amorphous InGaZnO₄ (a-InGaZnO₄), Ga atom (bonded to 4 O; 3.71 Å from the defect) at interstitial H (charge +1; as a hydroxyl; nearest metals In at 2.5 Å, In at 2.7 Å, In at 2.7 Å, Ga at 2.7 Å and Ga at 2.8 Å); HSE06 on r2SCAN geometries (remark: such values missed their lab check; a learned potential made the glass); C_Q (e²qQ/h) of ⁷¹Ga: 17.7 MHz
amorphous Ga₂O₃ (a-Ga₂O₃), Ga atom (bonded to 4 O; 2.95 Å from the defect) at interstitial H (charge -1; as a hydroxyl; nearest metals Ga at 2.6 Å, Ga at 2.6 Å, Ga at 2.8 Å, Ga at 2.9 Å and Ga at 3.1 Å); DFT (r2SCAN) (remark: such values missed their lab check; a learned potential made the glass; metals trap two of the electrons, and in HSE06 such forms are almost never as stable as charge +1; includes a lasting rearrangement of the glass; the sign means little, as η is near 1); C_Q (e²qQ/h) of ⁷¹Ga: -23.1 MHz; quadrupolar asymmetry parameter ηQ: 0.90